Computed values

DFT-HSE06 gives MgScPt in P-62m, No. 189 a computed E_gap of 0.0 eV.

r2SCAN+SOC gives In4AlPSb4 in Imm2, No. 44 (remark: doubtful: the gap is so narrow that the bands may be crossed or inverted) a computed E_gap of 0.1 eV.

r2SCAN+SOC predicts that substitutional Zr on the Ba site in BaAg2In2 in Cmme, No. 67 (1/6 substitution) has a density of states within about 0.4 eV of the Fermi energy of 0.578 states/eV per atom.

DFT-r2SCAN gives substitutional Ti on the Ta site in TaW7 in P-4m2, No. 115 (1/4 substitution) an a of 5.074 Å, a c-axis lattice parameter of 5.064 Å, a mean dopant-site bond length (CN = 14) of 2.936 Å and a relative change in volume per atom of -0.418 %.

r2SCAN+D3(BJ)-ATM predicts that a neutral O vacancy in YO in R-3m (28-atom cell, Y-rich) has an E_form of 0.7 eV.

DFT-r2SCAN gives barium aluminum oxide in C2, No. 5 (remark: doubtful: the cell is unstable against strain in DFT) an incompressibility of 95 GPa.

DFT-HSE06 gives a neutral Se monovacancy (site 1 of 3) in a sheet of InGa5Te3Se3 (calculated in a cell of 36 atoms) a computed widest gap in the density of states around EF of 2.045 eV and a computed ε(lowest unoccupied) − ε(highest occupied) of 2.045 eV.

DFT-PBEsol gives a (11-20)-oriented surface of NaInSe2 in R-3m, No. 166 (6.0 Å thick) an E_vac − E_CBM of 3.7 eV.

DFT-HSE06 gives GaAl2AsSb2 in I-4m2, No. 119 a computed widest gap in the density of states around EF of 1.074 eV and a computed ε(lowest unoccupied) − ε(highest occupied) of 1.074 eV.

PET-MAD-S 1.6 (machine-learned potential) gives Ca2Pd6Ga in C2/m, No. 12 a polycrystalline shear modulus in the Voigt-Reuss-Hill approximation of 34.28 GPa, a Young's modulus E in the Hill approximation of 92.71 GPa, a ν_VRH of 0.352, a longitudinal wave velocity of the polycrystalline aggregate of 4.321 km s⁻¹, a transverse acoustic velocity vT in polycrystalline form of 2.063 km s⁻¹ and a Debye temperature (elastic) of 263.3 K.

DFT-HSE06 predicts that substitutional Si on the Sb site (site 3 of 3) in ordered InAs0.5Sb0.5 in Pm, No. 6 (1/6 substitution) has a computed ε(lowest unoccupied) − ε(highest occupied) of 0.000 eV.

DFT-r2SCAN predicts that a (010)-oriented surface of SrScAgTe3 in P21/m, No. 11 (8.5 Å thick) has a computed E_gap of 1.6 eV.

DFT-HSE06 gives ordered Sn0.25Ge0.75Te in Pm, No. 6 a computed widest gap in the density of states around EF of 0.605 eV and a computed ε(lowest unoccupied) − ε(highest occupied) of 0.605 eV.

DFT-r2SCAN gives a (110)-oriented surface of ZrPdIn2 in P4/mmm, No. 123 (9.1 Å thick) a workfunction of 4.2 eV.

In experiments on YVO4 (I41/amd), the band gap is 3.8 eV. r2SCAN+rVV10 gives scheelite-type yttrium vanadate a computed lowest direct band-gap energy E_dir of 3.165 eV.

DFT-r2SCAN predicts that Y6In2N in Fm-3m, No. 225 (remark: doubtful) has a density of states within about 0.4 eV of the Fermi energy of 0.745 states/eV per atom.

DFT-HSE06 predicts that a (010)-oriented surface of ordered Cs0.4Li0.6At in C2/m, No. 12 (4.8 Å thick) has a computed E_gap of 4.4 eV.

PET-OMat-S (machine-learned potential) predicts that a (0001)-oriented surface of FeCo4 in P-3m1, No. 164 (20.2 Å thick) has a surface energy per unit area of 2.1 J/m^2.

DFT-HSE06 gives substitutional C on the Ga site in TlSe-type In0.5Ga0.5Te (1/8 substitution) an energy of substitution of 5.0 eV.

DFT (LDA) predicts that In4Ga2Te3Se3 in Cm, No. 8 has a me* of 0.10 m0.

DFT-HSE06 gives Sc4Te4Se in C2/m, No. 12 a density of states within about 0.2 eV of the Fermi energy of 0.351 states/eV per atom.

PET-OMat-S+D3(BJ) (machine-learned potential) gives Y4N2STeSe in Cm a formation energy from the elements of -1.9 eV atom⁻¹.

PET-OMAD-S (machine-learned potential) predicts that a neutral Cu monovacancy (16-fold site) in Cu5Sn in F-43m, No. 216 (supercell of 24 atoms, under copper-rich conditions) has an E_form of 0.5 eV.

HISS gives In5NP3As in Cm, No. 8 a computed lowest direct band-gap energy E_dir of 0.413 eV.